First-principles data

| crystal | method | remark | log10 of the forward rate constant in s⁻¹ at 200 °C | log10 of the forward rate constant in s⁻¹ at 300 °C | log10 of the forward rate constant in s⁻¹ at 400 °C | 300 °C reverse rate constant per site at unit coverages, log10(k/s⁻¹) |
|---|---|---|---|---|---|---|
| Al(CH3CH(CH2)CH3)* → Al* + CH3CH(CH2)CH3* on Al/Co-terminated CoAl(110) | harmonic transition-state theory on RPBE//rev-vdW-DF2 | - | -6.1 | -2.9 | -0.7 | 6.6 |
| CH3C(CH)N(ads) → CH3C(C)N(ads) + H(ads) on NiAl(110) with mixed Al/Ni termination | harmonic transition-state theory on optB88-vdW//rev-vdW-DF2 | the same calculation in rev-vdW-DF2 missed its lab check on barriers | 3.2 | 4.9 | 6.1 | 8.3 |